Be₄O₇Se (space group F-43m, #216), temperature: 300; Boltzmann equation in the hybrid HSE06; mean lattice thermal conductivity at 300 K by the Boltzmann equation in HSE06 61.73 W/(m K); lattice thermal conductivity in its worst direction at 300 K by the Boltzmann equation in HSE06 61.73 W/(m K); ratio of the best direction's lattice thermal conductivity to the worst's at 300 K by the Boltzmann equation in HSE06 1.00; mean width of the phonons, as a share of their frequency, at 300 K by the Boltzmann equation in HSE06 0.45 %; share of the lattice thermal conductivity that is tunnelling between modes at 300 K by the Boltzmann equation in HSE06 1.52 %
Nb₃O₈V (space group P-4m2, #115), wavelength: 633, thickness: 10; DFT (r2SCAN); redness a* 30; yellowness b* 26; chroma C* 40; share of sunlight that a flat surface absorbs 66 %; transmittance of daylight through a film 10 nm thick 82 %; width of the hyperbolic range of photon energy 0.13 eV
C₃Sc₃Si (space group P6₃mc, #186); DFT (r2SCAN); calculated band gap 0.00 eV
CsI₃Si (space group R3m, #160); r2SCAN+rVV10; formation energy -0.81 eV per atom
MgGa2SiP4 (space group I-42m); hybrid DFT (HSE06); calculated band gap 2.20 eV
YMgSeS (space group Pmmn), no spin; DFT (r2SCAN); volume 20.8 Å³ per atom
Ti6Fe7 (space group R-3), double counting: fixed, bands: r2scan, kelvin: 600; r2SCAN+DMFT at 600 K with a fixed double counting (remark: with mostly assumed scattering); paramagnet's power factor at 600 K by DMFT 2.3 μW/(cm K²); paramagnet's electronic thermal conductivity at 600 K by DMFT 14.5 W/(m K)
O₂₄Sn₁₃ (space group P4₂/m, #84), gap: G0W0, wavelength: 589, thickness: 500; r2SCAN with independent particles and G0W0's gap; spread of the onset of absorption between polarisations 0.19 eV; absorption coefficient at 589 nm 0.05 per μm; limiting solar efficiency of a film 500 nm thick 3.6 %; electronic permittivity by independent particles 4.19
Mo₈NO₁₅ (space group P-1, #2); DFT (r2SCAN); density 6.44 g/cm³; energy above competing phases 15 meV/atom; cohesive energy 5.84 eV/atom; states at Fermi level 0.29 per eV per atom
SSc₂Si (space group R-3m, #166); DFT (r2SCAN); formation energy -1.42 eV per atom
barium tungstate-II; DFT (r2SCAN); volume 14.8 Å³ per atom
HfO₆V₃ (space group P1, #1); r2SCAN+U (remark: the magnetic order is undecided); largest atomic moment 1.87 μB; magnetisation 0.00 T
AlInP₂ (space group P-4m2, #115), temperature: 300; r2SCAN+rVV10; lattice thermal conductivity in its best direction at 300 K by the Boltzmann equation in r2SCAN 41.84 W/(m K); mean lattice thermal conductivity with one isotope of each element at 300 K by the Boltzmann equation in r2SCAN 37.72 W/(m K); share of the heat-carrying phonons' scattering that is by four-phonon collisions at 300 K by the Boltzmann equation in r2SCAN 8.0 %; free path beyond which half of the heat is carried at 300 K by the Boltzmann equation in r2SCAN 295.2 nm; lattice thermal conductivity along a at 300 K by the Boltzmann equation in r2SCAN 41.84 W/(m K); lattice thermal conductivity along b at 300 K by the Boltzmann equation in r2SCAN 41.84 W/(m K)
MnZn3 (space group P63/mmc); DFT (r2SCAN); bulk modulus 94 GPa
AlCrN₄O₂P₂ (space group Pmc2₁, #26); DFT (r2SCAN); formation energy -1.38 eV per atom
Al₃B₈Mg (space group P6/mmm, #191); DFT (r2SCAN); magnetic moment 0.00 μB per atom